{"formula": "amorphous gallium zinc oxide with an atomic Ga:Zn ratio of 2:1", "case": "Ga atom (bonded to 4 O; 3.28 Å from the defect) at an O vacancy (charge +2; the missing O was bonded to 2 Ga and 1 Zn; nearest metals Zn at 2.4 Å, Ga at 2.5 Å, Ga at 2.8 Å, Ga at 2.9 Å and Zn at 3.3 Å)", "xc": "DFT (r2SCAN)", "remark": "such values missed their lab check; a learned potential made the glass; the sign means little, as η is near 1", "⁷¹Ga C_Q [MHz]": -15.2, "EFG asymmetry parameter η": 0.92}